formula; symmetry; functional; remark; E_mix (ref. Ba5SrO6 and Ba5SrS6, both C2/m) [meV atom⁻¹]
Ba5SrS4O2; C2/m, monoclinic; HSE06; doubtful: the cell and its end members may not have kept one structure; 96.77